DFT results

Calculations on Au2CuAsTe4 [#121] with AM05 yield a DOS near EF (about ±0.2 eV) of 0.493 states/eV per atom. With LDA, we obtain for AlHf4N2Te [#187] a DOS near EF (about ±0.2 eV) of 0.389 states/eV per atom. With HSE06, we obtain for Zn4SSe2Te [#123] a DOS near EF (about ±0.2 eV) of 0.096 states/eV per atom. Calculations on HgP2 [P63/mmc] (at 4 GPa) with LDA (remark: doubtful: it relaxed to a cell whose proportions differ from the given one's by over 8%) yield a DOS near EF (about ±0.2 eV) of 0.234 states/eV per atom. With r2SCAN+rVV10, we obtain for RhScMg [#107] (remark: doubtful) a DOS near EF (about ±0.2 eV) of 0.246 states/eV per atom, an average Fermi velocity of 2.727 10⁵ m/s, a c-axis unscreened plasma energy of 2.048 eV and a c-axis resistivity scaling figure of merit (ρ0λ) of 45.43 10⁻¹⁶ Ω m². Calculations on CdLa2Si2 [#71] with PBEsol yield a DOS near EF (about ±0.2 eV) of 0.912 states/eV per atom, a G_VRH of 34.93 GPa, a polycrystalline Young's modulus (Hill) of 89.50 GPa, an orientationally averaged unscreened plasma frequency of 3.309 eV, a direction-averaged ρλ of 15.29 10⁻¹⁶ Ω m² and a Poisson's ratio νH in the Hill approximation of 0.281. Calculations on Al2ScZn [F-43m] (on the lattice of Mg2ScZn) with WC (remark: doubtful) yield a DOS near EF (about ±0.2 eV) of 0.761 states/eV per atom and an average Fermi velocity of 5.751 10⁵ m/s. Calculations on Ag2Zn2CaBa [#164] with LDA yield a DOS near EF (about ±0.2 eV) of 0.597 states/eV per atom. Calculations on Cu2ZrP2 [P-3m1] (+4.5% uniaxial strain along [0001]) with vdW-DF3-opt1 yield a DOS near EF (about ±0.2 eV) of 0.178 states/eV per atom. Calculations on Mg2ZrN2 [P-3m1] (-3% uniaxial strain along [0001]) with r2SCAN yield a DOS near EF (about ±0.2 eV) of 0.221 states/eV per atom, a strain energy per atom of 9.065 meV per atom and an axial stress under uniaxial loading (tensile positive) of -7.184 GPa. Calculations on Cu3Ba2S5 [#65] (+3% biaxial strain in (001), no Poisson relaxation) with N12 yield a DOS near EF (about ±0.2 eV) of 0.376 states/eV per atom, a strain energy per atom of 18.80 meV per atom and a mean in-plane normal stress in the tension-positive convention of 4.264 GPa. Calculations on CuInSi2O6 [R32] with LDA yield a DOS near EF (about ±0.2 eV) of 0.458 states/eV per atom. With HSE06, we obtain for Ga2Ir2Gd [#139] a DOS near EF (about ±0.2 eV) of 0.387 states/eV per atom, a spin polarization near EF of -12.04 %, a G_VRH of 64.91 GPa, a polycrystalline Young's modulus (Hill) of 169.2 GPa, a single-crystal elastic constant C11 of 232.2 GPa and a single-crystal elastic constant C12 of 100.0 GPa. Calculations on GaZnRhIr [#216] (+1.5% (110) biaxial strain) with r2SCAN yield a DOS near EF (about ±0.2 eV) of 0.243 states/eV per atom, an average Fermi velocity of 9.246 10⁵ m/s, a strain energy per atom of 7.041 meV per atom and a mean in-plane normal stress in the tension-positive convention of 5.374 GPa. Calculations on fluorite-type Sn2Pt with rMS-RPBEl yield a DOS near EF (about ±0.2 eV) of 0.320 states/eV per atom and an average Fermi velocity of 9.223 10⁵ m/s. Calculations on NbHfCN [#123] with LAK yield a DOS near EF (about ±0.2 eV) of 0.368 states/eV per atom and an average Fermi velocity of 7.685 10⁵ m/s. With vdW-DF2, we obtain for Sn5C [#156] a DOS near EF (about ±0.2 eV) of 0.332 states/eV per atom. With HSE06, we obtain for MoLaN2 [#123] a DOS near EF (about ±0.2 eV) of 0.273 states/eV per atom and an average Fermi velocity of 8.056 10⁵ m/s. With HSE06, we obtain for ordered In0.5Ga0.5Bi [#115] a DOS near EF (about ±0.2 eV) of 0.039 states/eV per atom. Calculations on Cu2Ti3 [#139] with PBEsol yield a DOS near EF (about ±0.2 eV) of 1.065 states/eV per atom, a G_VRH of 57.45 GPa, a polycrystalline Young's modulus (Hill) of 151.2 GPa, a single-crystal elastic constant C11 of 186.2 GPa, a single-crystal elastic constant C12 of 108.8 GPa and a single-crystal elastic constant C13 of 116.6 GPa. With LDA, we obtain for Cu2NiCo [#119] a DOS near EF (about ±0.2 eV) of 1.286 states/eV per atom, an average Fermi velocity of 2.060 10⁵ m/s, a spin polarization near EF of -73.50 % and a maximum atom-resolved spin moment of 1.593 μB. With LDA, we obtain for TiSeTe [#156] (with the lattice vectors of MnSeTe) a DOS near EF (about ±0.2 eV) of 0.455 states/eV per atom and an average Fermi velocity of 2.507 10⁵ m/s. With HSE06, we obtain for Ru2LaSiAs [#107] (at 2 gigapascals) a DOS near EF (about ±0.2 eV) of 0.325 states/eV per atom. Calculations on Al3Cu [#13] with LDA yield a DOS near EF (about ±0.2 eV) of 0.338 states/eV per atom.